DFT results

Q: What does PBEsol give for the MgSnO2(010) surface (space group No. 11) (5.3 Å film)?
A: The VBM depth below vacuum is 4.52 eV.

Task: estimate the PBE+D3(BJ) result for the BaCdPF(100) surface (space group No. 129) (10.9 Å film).
Answer: VBM depth below vacuum 3.62 eV